Calculated properties

Zn2MgO3 [I4/mmm], [001] axis strained by -2.25%, remaining dimensions unchanged | rigid-ion Morse (force field) | E_strained − E_unstrained 5.193 meV/atom | axial stress under uniaxial loading (tensile positive) -8.466 GPa
2H-SiC [P63mc], -0.8% (11-20) biaxial strain | MEAM (force field) | E_strained − E_unstrained 2.182 meV/atom | average in-plane normal stress (+ tensile, − compressive) -4.250 GPa
A15 Nb3Sb, -3.6% strain applied along the [001] axis | PBE | E_strained − E_unstrained 21.60 meV/atom | axial stress under uniaxial loading (tensile positive) -10.63 GPa
wurtzite AlN [P63mc], -2.25% (0001) biaxial strain | MEAM (force field) | E_strained − E_unstrained 12.54 meV/atom | average in-plane normal stress (+ tensile, − compressive) -8.837 GPa
B3N2P [I-4m2], -2% (100) biaxial strain | MACE-MPA-0+D3(BJ) (machine-learned potential) | E_strained − E_unstrained 8.496 meV/atom | average in-plane normal stress (+ tensile, − compressive) -9.117 GPa
Al2AsSb [P-4m2], +1% (001) biaxial strain | rSCAN | E_strained − E_unstrained 1.608 meV/atom | average in-plane normal stress (+ tensile, − compressive) 0.991 GPa
alpha-GaCuO2, +1.2% strain applied along the [0001] axis | PBEsol | E_strained − E_unstrained 2.016 meV/atom | axial stress under uniaxial loading (tensile positive) 5.066 GPa
face-centered cubic Li, +2.4% (110) biaxial strain | r2SCAN (remark: doubtful) | E_strained − E_unstrained 1.412 meV/atom
ZnMg3O4 [P4/mmm], -0.8% (001) biaxial strain | rigid-ion Morse (force field) | E_strained − E_unstrained 1.275 meV/atom | average in-plane normal stress (+ tensile, − compressive) -2.781 GPa
rutile ZnF2 [P42/mnm], +1% (001) biaxial strain | PBEsol | E_strained − E_unstrained 0.630 meV/atom | average in-plane normal stress (+ tensile, − compressive) 1.308 GPa
zincblende AlP [F-43m], -1.5% (001) biaxial strain | PET-OMAD-S (machine-learned potential) | E_strained − E_unstrained 3.529 meV/atom | average in-plane normal stress (+ tensile, − compressive) -1.848 GPa
loellingite FeAs2, +1.5% strain applied along the [100] axis | PET-MAD-S 1.6 (machine-learned potential) | E_strained − E_unstrained 2.686 meV/atom | axial stress under uniaxial loading (tensile positive) 3.938 GPa